compound; symmetry; case; method; remark; result
ferroelectric orthorhombic hafnium(IV) oxide; -; Ti on the Hf site next to Si on the Hf site, charge +1, spin 1/2, about C1 symmetry, nucleus: Si with 6 O at 1.77 to 1.86 Å, part of the defect, 1.83 Å from the atom with the most spin; DD-PBE0 on HSE06 geometries; "a lower, rearranged state exists; the electron may be partly the host's own"; local spin population from Voronoi analysis -0.012 electrons
4H-SiC; P63mc; B on Si's site next to interstitial F, 4H polytype, charge -1, spin 1/2, on the quasi-cubic site of Si, about C1 symmetry, nucleus: Si with 4 C at 1.83 to 1.91 Å, 1.83 Å from the atom with the most spin; HSE06; this charge is never the stable one; "local spin population from Voronoi analysis 0.009 electrons; s-orbital spin population in the atom's PAW sphere 0.003 electrons; p contribution to the site's PAW-sphere spin magnetisation -0.003 electrons; atomic d spin population ρ_d (PAW sphere) 0.005 electrons"